Computed values

Calculations on Zn substituting for Ga (site 3 of 4) in Ga4AlP2Sb3 in R3m (1 in 16) with rMS-RPBEl (remark: doubtful: it includes the strain energy of another functional's geometry) yield a substitution energy E_sub of 0.2 eV.
Calculations on the (101) surface of tetragonal ZnPdLa4 in P4/mcc, #124 (7.0-Å-thick slab) with r2SCAN yield a DOS near EF (about ±0.2 eV) of 1.198 states/eV per atom.